Computed values

At the harmonic transition-state theory on RPBE//rev-vdW-DF2 level, the reaction Mo(EtCp)2* → Mo(EtCp)* + (EtCp)* on Mo(110) shows a decadic logarithm of the forward rate coefficient in s⁻¹ at 200 °C of 9.7, a decadic logarithm of the forward rate coefficient in s⁻¹ at 300 °C of 10.3, a decadic logarithm of the forward rate coefficient in s⁻¹ at 400 °C of 10.7 and a log10(k_rev/s⁻¹) at 300 °C, per site at unit coverages of 11.3.

At the harmonic transition-state theory on r2SCAN+rVV10//rev-vdW-DF2 level, the reaction Ru(PF3)3* → Ru(PF3)2* + PF3* on Ru(0001) (remark: the same calculation in rev-vdW-DF2 missed its lab check on barriers; an earlier saddle may be higher) shows a decadic logarithm of the forward rate coefficient in s⁻¹ at 200 °C of 8.6, a decadic logarithm of the forward rate coefficient in s⁻¹ at 300 °C of 9.3, a decadic logarithm of the forward rate coefficient in s⁻¹ at 400 °C of 9.7 and a log10(k_rev/s⁻¹) at 300 °C, per site at unit coverages of 6.5.